DFT (PBEsol) gives Ge₂Nb₂PdPt (Pmc2₁) a volume of 16 Å³/atom.
DFT (r2SCAN) gives neutral antisite Ti on the Au sublattice in AuInN₂Ti₄ (P-6m2) (cell size N_atoms = 32) a density of states within about 0.4 eV of the Fermi level of 0.593 states/eV per atom.
DFT (r2SCAN) gives an O-on-N substitution in C₄Hf₃NZr₂ (R-3m) (substituted fraction x = 1/4) a density of states within about 0.4 eV of the Fermi level of 0.185 states/eV per atom.
hybrid DFT (HSE06) predicts that a (10-10)-oriented Al₃Hf₃Ir₂Rh surface (P-62m) (12.4 Å thick) (remark: doubtful: it includes the strain energy of another functional's geometry) has a surface energy of 2.4 J/m2.